Simulation summary

r²SCAN+U run on B1 F3 Fe3 O3 in P6_3/m, No. 176, at 600 kelvin finished: cubic forces at classical thermal displacements percent of harmonic = 25, four phonon percent of heat carrying phonons scattering = 15, tunnelling percent of conductivity = 23
r²SCAN + spin-orbit coupling run on Ag1 Ba1 F1 Te1 in P4/nmm, No. 129, mobile holes (h⁺) finished: Seebeck coefficient at 600 K (doping 1e+18 per cm³) = 562 μV/K, Seebeck coefficient at 600 K (doping 1e+19 per cm³) = 364 μV/K, Seebeck coefficient at 600 K (doping 1e+20 per cm³) = 173 μV/K, Seebeck coefficient at 600 K (doping 1e+21 per cm³) = 63 μV/K
HSE06 run on LaGaSe2 in Pm finished: electronic permittivity = 11.3, refractive index = 3.36, birefringence = 0.413, reflectance below the gap = 0.294, electronic polarisability = 18.2 Å³ per formula unit
r²SCAN+rVV10 run on Bi3 Rb1 S5 in Pnma, No. 62 finished: rms displacement along one axis at 0 K (Rb) = 0.060 Å, rms displacement along one axis at 0 K (Bi) = 0.038 Å, rms displacement along one axis at 0 K (S) = 0.057 Å
r²SCAN + spin-orbit coupling run on titanium trisulfide in Cmcm, No. 63 (remark: The undoped crystal's own electrons and holes change the coefficient by 10 μV/K or more up to 10¹⁹ per cm³ at 600 K and up to 10¹⁹ at 900 K, and the second set's often at heavier doping and lower temperature too. Those values hang on the gap, and on giving electrons and holes the same relaxation time. r2SCAN usually makes a gap too narrow. HSE06 gives these bands a gap of 1.00 eV) finished: undoped Seebeck coefficient (300 K) = 72 μV/K, undoped Seebeck coefficient (600 K) = 32 μV/K, undoped Seebeck coefficient (900 K) = 22 μV/K
r²SCAN + spin-orbit coupling run on Na(C2H5O2N)(NO3) in Cc, electrons (remark: The electrons are so heavy that they may hop rather than move in bands, which the calculation assumes) finished: Seebeck coefficient at 600 K (doping 1e+18 per cm³) = -753 μV/K, Seebeck coefficient at 600 K (doping 1e+19 per cm³) = -555 μV/K, Seebeck coefficient at 600 K (doping 1e+20 per cm³) = -356 μV/K, Seebeck coefficient at 600 K (doping 1e+21 per cm³) = -158 μV/K
r2SCAN run on Ba1 In2 O4 in Pnma, No. 62, at 600 kelvin finished: lattice thermal conductivity within one 100 nm grain (a) = 2.1 W/(m K), lattice thermal conductivity within one 100 nm grain (b) = 3.9 W/(m K), lattice thermal conductivity within one 100 nm grain (c) = 1.8 W/(m K)
r²SCAN and r²SCAN+rVV10 run on Al1 F6 In1 Sn1 in Cm, No. 8 finished: refractive indices for light polarised (at θ = 12° from z and φ = 180° from x) = 1.724, refractive indices for light polarised (along b) = 1.743, refractive indices for light polarised (at θ = 78° from z and φ = 0° from x) = 1.797